{"formula": "α-quartz SiO2(0001) with 9.7 geminal silanols per nm²", "case": "reaction O-H* + Si2Cl6 → O-Si(SiCl3)Cl2* + HCl (first ligand exchange; SiCl3 = trichlorosilyl), 1.44 nm² cell", "xc": "ωB97M-V//r²SCAN+rVV10 with a CCSD(T) cluster correction", "remark": "not checked against measurements", "binding energy before reaction (negative if bound) [eV]": -0.59, "energy of the separated products relative to the separated reactants [eV]": -0.32, "energy of the adsorbed products relative to the separated reactants, before desorption [eV]": -0.62, "energy of desorption of the gaseous product [eV]": 0.30}